Ir₂TiHf in Imma / DFT-r2SCAN / cell volume per atom 16 Å3/atom
InBa₂Si₃ in Cm / DFT-HSE06 / cell volume per atom 28 Å3/atom
TiAgNaRb₂Se₄ in C222, at p = 8 GPa / rMS-RPBEl / cell volume per atom 26 Å3/atom
niobium diphosphide in Immm / HSEsol / cell volume per atom 16 Å3/atom